First-principles data

When interstitial F next to interstitial H in bixbyite In2O3 (space group Ia-3) (charge +1, spin 1/2, about C1 symmetry, nucleus: In with 6 O at 2.08 to 2.27 Å, 2.27 Å from the atom with the most spin) is calculated with r2SCAN on HSE06 geometries (remark: the defect's images may have set the spin's place; the isotropic part lacks core polarization), the ¹¹⁵In isotropic hyperfine constant is -129 MHz and the axial hyperfine parameter b for indium-115 (with A∥ = a + 2b) is -3.27 MHz. When the Ag interstitial (Ag<sub>i</sub>) in α-quartz O<sub>2</sub>Si (charge +1, atom: Si with 4 O at 1.59 to 1.65 Å, 2.9 Å from the defect) is calculated with r2SCAN, the ground-state Bader charge of Si is 3.23 e and the Si Bader charge variation ΔQ with respect to the perfect lattice is 0.00 e.